Simulation summary

## wurtzite GaN:Mg (18.8% of cation sites) with compensating N vacancies (6.25% of N sites), stress-free, one quasi-random Ga39Mg9N45 cell
r2SCAN+rVV10 results
mean q_B(N): -1.75 e